Q: What does r²SCAN+rVV10//rev-vdW-DF2 give for H2* → 2 H* on Ru(0001) (remark: not checked against measurements)?
A: The ΔE_rxn (species adsorbed separately) is -0.77 eV.

Q: What does r²SCAN give for a defect pair of H in an interstitial position and a F atom occupying a N lattice site (H_i–F_N) in wurtzite gallium(III) nitride (P63mc) (charge +1, C1 symmetry, atom: the defect's H, with 2 Ga and 1 F as neighbours)?
A: The single-atom spring constant k_max along the stiffest direction with all other atoms clamped is 13.1 eV/Å², the self-force constant along the middle principal axis with the rest of the lattice frozen is 3.86 eV/Å², the on-site force constant along the softest direction (all other atoms fixed) is 2.11 eV/Å² and the EZP(H) − EZP(D) in the harmonic approximation is 65 meV.

Task: estimate the HSE06 on r²SCAN geometries result for an O vacancy (charge +1; the missing O was bonded to 2 In and 2 Zn; nearest metals In at 1.9 Å, Zn at 2.1 Å, In at 2.4 Å, Zn at 2.5 Å and Zn at 3.5 Å) in amorphous In-Ga-Zn oxide (In:Ga:Zn = 2:1:3) (remark: not checked against measurements; a learned potential made the glass; this form is never the stable one in HSE06).
Answer: overall ESR hyperfine broadening from In, Ga and H nuclei (standard deviation σ) 338.6 mT, standard deviation of the full EPR spectrum due to In, Ga and H hyperfine splittings excluding the largest-contributing nucleus 9.2 mT and normalized participation ratio of the spin density (~160-atom cell) 0.041

Task: estimate the HSE06 result for N on O's site in amorphous InGaZnO4 (at an O site originally bonded to Ga at 1.88 Å, Zn at 2.06 Å, Ga at 2.15 Å, In at 2.18 Å) (remark: a learned potential made the glass; not checked against measurements, and a related check on crystals missed; a single hole may be bound too weakly; one site in one model; may include the glass's own relaxation; includes a lasting rearrangement of the glass).
Answer: E_CBM - E(+/0) 1.01 eV and E(+/0) - E_VBM 1.34 eV